amorphous Ga-Zn-O with Ga:Zn = 5:1, Ga atom (neighbours O at 1.80, 1.83, 1.88 and 1.90 Å; nearest metal Ga at 3.06 Å; 4.47 Å from the defect) at an O vacancy (charge +1; the missing O was bonded to 3 Ga; nearest metals Ga at 1.7 Å, Ga at 1.7 Å, Ga at 1.9 Å, Ga at 3.2 Å and Zn at 3.3 Å); r2SCAN meta-GGA (remark: a learned potential made the glass; this form is never the stable one in HSE06); net s spin on the atom (in its PAW sphere): 0.010 electrons; net p spin on the atom (in its PAW sphere): 0.010 electrons; net d spin on the atom (in its PAW sphere): 0.002 electrons
non-crystalline In–Ga–Zn oxide with [In]:[Ga]:[Zn] = 4:1:1, Ga atom (neighbours O at 1.80, 1.84 and 1.85 Å; nearest metal Zn at 2.76 Å; 1.69 Å from the defect) with the most spin in its sphere at an O vacancy (charge +1; the missing O was bonded to 1 In, 1 Ga and 2 Zn; nearest metals Ga at 1.7 Å, Zn at 2.3 Å, In at 2.4 Å, Zn at 2.5 Å and Zn at 3.3 Å); r2SCAN meta-GGA (remark: a learned potential made the glass; it may ionize in a larger cell; this form is never the stable one in HSE06); net s spin on the atom (in its PAW sphere): 0.068 electrons; net p spin on the atom (in its PAW sphere): 0.081 electrons; net d spin on the atom (in its PAW sphere): 0.011 electrons